Calculated properties

We ran ωB97M-V/C-PCM//B3LYP-D4 on aqueous scission of the Ge-Ge bond in GeH-Ge by HF₂⁻ at the corner of a 10-atom germanium cage terminated with H, a cluster model of Ge (111) (1 M etchant, +3 explicit H2O, direct reaction, no adduct formed) (remark: this method missed its lab check; the change with temperature is unreliable; rough, as its top isn't a saddle; ωB97M-V's barriers for Ge and SiGe are far above those from measured etch rates) and found that its log10 k (Eyring, per bond, k in s⁻¹, 80 °C, 1 M etchant) is -10.9. When Ge–O bond scission in Ge(OH)₃-OGe(OH)₃, a molecular model of GeO₂, via acidic hydrolysis with H₃O⁺ in water (with 6 extra explicit water molecules and 1 M etchant, via an associative route) is calculated with ωB97M-V/C-PCM//B3LYP-D4 (remark: this method missed its lab check; the change with temperature is unreliable; probably too high, as the hydronium must stay beside the bond), the log10 k (Eyring, per bond, k in s⁻¹, 80 °C, 1 M etchant) is 2.9 and the log10 k (Eyring, per bond, k in s⁻¹, 160 °C, 1 M etchant) is 2.5. We ran ωB97M-V/C-PCM//B3LYP-D4 on the NH₃-promoted aqueous hydrolysis of the B–O bond in the borosilicate glass model cluster BF₂–OSi(OH)₃ (with 3 extra explicit water molecules and 1 M etchant, via an associative route) (remark: this method missed its lab check; the change with temperature is unreliable; rough, as its top isn't a saddle) and found that its log10 k (Eyring, per bond, k in s⁻¹, 80 °C, 1 M etchant) is 0.8. We ran LC-ωPBE-D3(BJ)/SMD//B3LYP-D4 on Mo-O bond cleavage in MoO₂(OH)-OMoO₂OH by (COOH)2(aq), with MoO₂(OH)-OMoO₂OH as a model cluster for MoO₃ (extra explicit waters: 3, etchant: 1 M, path: new group binds to the metal first) (remark: this method missed its lab check; the change with temperature is unreliable; rough, as its top isn't a saddle; the metal has fewer neighbors than in many solids, so may react far more easily than its film; the metal may hold too few waters; ωB97M-V's barriers on metals are below measured ones; forms with a further bridge, which can be much lower, were left out) and found that its log10 k (Eyring, per bond, k in s⁻¹, 80 °C, 1 M etchant) is 7.2. When Zn–S oxidation by Br₂(aq) in ZnS modeled as the Zn(OH)(H₂O)₂-SH cluster (3 extra explicit H2O, [etchant] = 1 M, multistep oxidation pathway) is calculated with PBE0-D3(BJ)/SMD//B3LYP-D4 (remark: this method missed its lab check; the change with temperature is unreliable; the metal has fewer neighbors than in many solids, so may react far more easily than its film; the metal may hold too few waters; ωB97M-V's barriers on metals are below measured ones), the log10 k (Eyring, per bond, k in s⁻¹, 80 °C, 1 M etchant) is 5.2. We ran r2SCAN-D4/SMD//B3LYP-D4 on the aqueous cleavage of the Si-O bond of SiF2-O in the ring SiF2O(SiH2O)3 (a cluster model of SiO2) by H3PO4 (3 further explicit waters, etchant at 1 mol/L, associative path) (remark: this method missed its lab check; the change with temperature is unreliable) and found that its log10 k (Eyring, per bond, k in s⁻¹, 80 °C, 1 M etchant) is 2.8 and its log10 k (Eyring, per bond, k in s⁻¹, 160 °C, 1 M etchant) is 2.6. When Hf-O bond scission by aqueous HF₂⁻ in Hf(OSiH₃)₂(OH)-OSiH₃ (a model cluster for Hf silicate) (extra explicit waters: 3, etchant: 1 M, path: new group binds to the metal first) is calculated with ωB97M-V/C-PCM//B3LYP-D4 (remark: this method missed its lab check; the change with temperature is unreliable; the metal has fewer neighbors than in many solids, so may react far more easily than its film; the metal may hold too few waters; ωB97M-V's barriers on metals are below measured ones; forms with a further bridge, which can be much lower, were left out), the log10 k (Eyring, per bond, k in s⁻¹, 80 °C, 1 M etchant) is 1.7. When OH⁻-induced rupture of the Si–F bond of Si(OH)₃-F in aqueous media (no additional explicit H2O molecules, 1 mol/L etchant, associative route) is calculated with PBE0-D3(BJ)/SMD//B3LYP-D4 (remark: this method missed its lab check; the change with temperature is unreliable; with so few waters the barrier may be far off), the log10 k (Eyring, per bond, k in s⁻¹, 80 °C, 1 M etchant) is 3.9. We ran PBE0-D3(BJ)/SMD//B3LYP-D4 on the reaction in which OH⁻, accompanied by N(CH₃)₄⁺, splits the Si–N bond of the silicon nitride model fragment Si(NH₂)(OH)₂-NH₂ in an aqueous medium (associative mechanism, 3 additional explicit waters, preformed etchant complex at 1 mol/L) (remark: this method missed its lab check; the change with temperature is unreliable; ωB97M-V's Si-N barriers are far below those from measured etch rates) and found that its log10 k (Eyring, per bond, k in s⁻¹, 80 °C, 1 M preassociated etchant) is 3.7. When the aqueous oxidation of the Si-C bond in Si(OH)₂F-CH₂SiH₃, a cluster model of SiC or SiCO, by H₂O₂ with F⁻ (3 extra explicit H2O, preassociated etchant at 1 mol/L, multistep oxidation) is calculated with r2SCAN-D4/SMD//B3LYP-D4 (remark: this method missed its lab check; the change with temperature is unreliable), the log10 k (Eyring, per bond, k in s⁻¹, 80 °C, 1 M preassociated etchant) is -0.8. When the aqueous cleavage of the Ti-N bond of Ti(OOH)(OH)2-NHTi(OH)3 (a cluster model of titanium nitride in peroxide) by H2O2 (keeping its O-O bond) (extra explicit waters: 3, etchant: 1 M, path: new group binds to the metal first) is calculated with PBE0-D3(BJ)/SMD//B3LYP-D4 (remark: this method missed its lab check; the change with temperature is unreliable; the vibrations don't confirm a saddle; the metal has fewer neighbors than in many solids, so may react far more easily than its film; the metal may hold too few waters; ωB97M-V's barriers on metals are below measured ones; forms with a further bridge, which can be much lower, were left out), the log10 k (Eyring, per bond, k in s⁻¹, 80 °C, 1 M etchant) is 5.4. When the aqueous cleavage of the Si-Si bond of SiH(OH)2-SiH3 (a cluster model of silicon) by acid hydrolysis with H3O⁺ (3 further explicit waters, etchant at 1 mol/L, direct path with no adduct) is calculated with ωB97M-V/C-PCM//B3LYP-D4 (remark: this method missed its lab check; the change with temperature is unreliable; probably too high, as the hydronium must stay beside the bond), the log10 k (Eyring, per bond, k in s⁻¹, 80 °C, 1 M etchant) is -12.5 and the log10 k (Eyring, per bond, k in s⁻¹, 160 °C, 1 M etchant) is -9.7. We ran ωB97M-V/C-PCM//B3LYP-D4 on cleavage of Si-O in Si(CF₃)(OH)₂-OSiH₃ by the HF/H₃O⁺ pair in water, Si(CF₃)(OH)₂-OSiH₃ being a cluster model of either a low-k film or a silane monolayer (associative mechanism, 3 additional explicit waters, preformed etchant complex at 1 mol/L) (remark: this method missed its lab check; the change with temperature is unreliable) and found that its log10 k (Eyring, per bond, k in s⁻¹, 80 °C, 1 M preassociated etchant) is 4.1. We ran LC-ωPBE-D3(BJ)/SMD//B3LYP-D4 on the aqueous cleavage of the Si-O bond of SiF3-OSi(CH3)3 (a cluster model of a silylated oxide or low-k film) by water (3 further explicit waters, in pure water, associative path) (remark: this method missed its lab check; the change with temperature is unreliable) and found that its log10 of the per-bond transition state theory rate in s⁻¹ at 80 °C in pure H2O is 4.9 and its log10 of the per-bond transition state theory rate in s⁻¹ at 160 °C in pure H2O is 4.8. When Ge–O bond scission in GeH(SiH₃)₂-OH, a molecular model of SiGe, via acidic hydrolysis with H₃O⁺ in water (with 3 extra explicit water molecules and 1 M etchant, via an associative route) is calculated with PBE0-D3(BJ)/SMD//B3LYP-D4 (remark: this method missed its lab check; the change with temperature is unreliable), the log10 k (Eyring, per bond, k in s⁻¹, 80 °C, 1 M etchant) is 7.4 and the log10 k (Eyring, per bond, k in s⁻¹, 160 °C, 1 M etchant) is 6.9. We ran ωB97M-V/C-PCM//B3LYP-D4 on the solution-phase Si-Si bond oxidation of Si(SiH₃)(OH)₂-SiH₃ (Si cluster model, oxidizer: H₂O₂, solvent: water) (1 explicit waters beyond the reactants, c(etchant) = 1 mol/L, multistep oxidation) (remark: this method missed its lab check; the change with temperature is unreliable) and found that its log10 k (Eyring, per bond, k in s⁻¹, 80 °C, 1 M etchant) is -5.0. When the aqueous cleavage of the Si-O bond of SiF3-OSi(OH)F2 (a cluster model of SiO2) by water (helped by H3PO4) (3 further explicit waters, etchant at 1 mol/L, associative path) is calculated with r2SCAN-D4/SMD//B3LYP-D4 (remark: this method missed its lab check; the change with temperature is unreliable; a lower path may exist), the log10 k (Eyring, per bond, k in s⁻¹, 80 °C, 1 M etchant) is 5.4 and the log10 k (Eyring, per bond, k in s⁻¹, 160 °C, 1 M etchant) is 5.6. When the GeF₃-NH₂ + H2O reaction (aq, Ge–N cleavage, cluster model of oxidized Ge nitride surface) (associative reaction in pure water with 3 more waters included explicitly) is calculated with LC-ωPBE-D3(BJ)/SMD//B3LYP-D4 (remark: this method missed its lab check; the change with temperature is unreliable), the log10 of the per-bond transition state theory rate in s⁻¹ at 80 °C in pure H2O is 0.9 and the log10 of the per-bond transition state theory rate in s⁻¹ at 160 °C in pure H2O is 3.1. When the aqueous cleavage of the Si-H bond in Si(SiH₃)F₂-H (Si cluster model) by HF with H₃O⁺ (associative mechanism, 3 additional explicit waters, preformed etchant complex at 1 mol/L) is calculated with DLPNO-CCSD(T)/CBS//B3LYP-D4 plus ωB97M-V/SMD solvation (remark: this method missed its lab check; the change with temperature is unreliable), the log10 k (Eyring, per bond, k in s⁻¹, 80 °C, 1 M preassociated etchant) is 0.5. When the aqueous oxidation of the Si-Si bond of Si(OH)3-Si(SiH3)3 (a cluster model of silicon) by H2O2 (3 further explicit waters, etchant at 1 mol/L, multistep oxidation) is calculated with ωB97M-V/C-PCM//B3LYP-D4 (remark: this method missed its lab check; the change with temperature is unreliable), the log10 k (Eyring, per bond, k in s⁻¹, 80 °C, 1 M etchant) is -3.7. When the aqueous cleavage of the Ge-O bond of Ge(OH)3-OSiH3 (a cluster model of SiGe's oxide) by F⁻ (6 further explicit waters, etchant at 1 mol/L, associative path) is calculated with r2SCAN-D4/SMD//B3LYP-D4 (remark: this method missed its lab check; the change with temperature is unreliable), the log10 k (Eyring, per bond, k in s⁻¹, 80 °C, 1 M etchant) is 5.4. When Si–N bond scission in aqueous Si(OH)₃-NHSi(CH₃)₃, a molecular model of SiCN, by H2O with the aid of H₃PO₄ (with 3 extra explicit water molecules and 1 M etchant, via an associative route) is calculated with PBE0-D3(BJ)/SMD//B3LYP-D4 (remark: this method missed its lab check; the change with temperature is unreliable; ωB97M-V's Si-N barriers are far below those from measured etch rates), the log10 k (Eyring, per bond, k in s⁻¹, 80 °C, 1 M etchant) is 6.3 and the log10 k (Eyring, per bond, k in s⁻¹, 160 °C, 1 M etchant) is 5.8. When the wet-etch hydrolysis of the Si-N bond in the nitride cluster model Si(NHSiH₃)₂F-NHSiH₃ of silicon nitride by water with acetic acid help (with 3 extra explicit water molecules and 1 M etchant, via an associative route) is calculated with r2SCAN-D4/SMD//B3LYP-D4 (remark: this method missed its lab check; the change with temperature is unreliable; ωB97M-V's Si-N barriers are far below those from measured etch rates), the log10 k (Eyring, per bond, k in s⁻¹, 80 °C, 1 M etchant) is 5.5. When the aqueous cleavage of the Si-N bond of Si(OSiH3)2(NH2)-NHSiH3 (a cluster model of silicon oxynitride) by F⁻ with NH4⁺ (3 further explicit waters, etchant at 1 mol/L, its parts already together, associative path) is calculated with r2SCAN-D4/SMD//B3LYP-D4 (remark: this method missed its lab check; the change with temperature is unreliable; ωB97M-V's Si-N barriers are far below those from measured etch rates), the log10 k (Eyring, per bond, k in s⁻¹, 80 °C, 1 M preassociated etchant) is 5.5.